r2SCAN+rVV10 run on AsSeS₅ (space group No. 1) finished: bulk modulus = 9 GPa
r2SCAN+U run on RbNiAsO₄ (space group No. 148) finished: bulk modulus = 63 GPa
r2SCAN+rVV10 run on ordered In₀.₅Ga₀.₅Se₀.₅S₀.₅ (space group No. 160) finished: bulk modulus = 32 GPa
r2SCAN run on hexagonal delafossite YCuO₂ finished: bulk modulus = 128 GPa
r2SCAN run on Y₄ZnN₃ (space group No. 194) finished: bulk modulus = 110 GPa
r2SCAN run on Ga₃O₃N (space group No. 46) finished: bulk modulus = 211 GPa
r2SCAN run on BaPd₂As₂ (space group No. 139) finished: bulk modulus = 82 GPa
r2SCAN run on Pr₃Au₅In (space group No. 31) finished: bulk modulus = 83 GPa
r2SCAN run on ordered Hg₀.₄Cd₀.₄Zn₀.₂Te (space group No. 5) finished: bulk modulus = 42 GPa
r2SCAN run on double perovskite Ca2MnReO6 (space group P21/c) finished: bulk modulus = 130 GPa
r2SCAN+rVV10 run on LiCa₃Sn₃ (space group No. 12) finished: bulk modulus = 40 GPa
r2SCAN run on potassium cuprate(III) (space group No. 63) finished: bulk modulus = 41 GPa
r2SCAN+rVV10 run on Rb₂SnSi₃O₉ (space group No. 176) finished: bulk modulus = 85 GPa
r2SCAN run on Cu₂NiF₉ (space group No. 150) finished: bulk modulus = 34 GPa
r2SCAN run on Cu3AsS4 (space group P-43m) finished: bulk modulus = 80 GPa
r2SCAN run on olivine-type CaYGaO₄ finished: bulk modulus = 129 GPa
r2SCAN run on Zr₃GeN (space group No. 63) finished: bulk modulus = 166 GPa
r2SCAN+rVV10 run on DyAsTe (space group No. 62) finished: bulk modulus = 74 GPa
r2SCAN run on PrNiGe3 (space group Cmmm) finished: bulk modulus = 101 GPa
r2SCAN run on Hg₂Cd (space group No. 139) finished: bulk modulus = 40 GPa
r2SCAN run on Th₂CoC (space group No. 63) finished: bulk modulus = 117 GPa
PBEsol run on La3Ga5O12 (space group Ia-3d) finished: bulk modulus = 156 GPa
r2SCAN+rVV10 run on SrGa₂B₂O₇ (space group No. 63) finished: bulk modulus = 96 GPa
r2SCAN run on ordered LaTe₀.₇₅S₀.₂₅ (space group No. 166) finished: bulk modulus = 62 GPa
r2SCAN+rVV10 run on Ni₅SbTe₂ (space group No. 139) finished: bulk modulus = 50 GPa
r2SCAN run on La₂Ni₅B₄ (space group No. 12) finished: bulk modulus = 147 GPa
r2SCAN+rVV10 run on InSbSi₂Te₆ (space group No. 149) finished: bulk modulus = 25 GPa
r2SCAN+rVV10 run on BiAuTe (space group No. 12) finished: bulk modulus = 32 GPa
r2SCAN+rVV10 run on AgCdInSe₃ (space group No. 20) finished: bulk modulus = 54 GPa
r2SCAN+rVV10 run on BaMg₂Si₂O₇ (space group No. 63) finished: bulk modulus = 88 GPa
r2SCAN run on Ba₃Ga₂O₆ (space group No. 139) finished: bulk modulus = 107 GPa
r2SCAN run on KRuP (space group No. 129) finished: bulk modulus = 21 GPa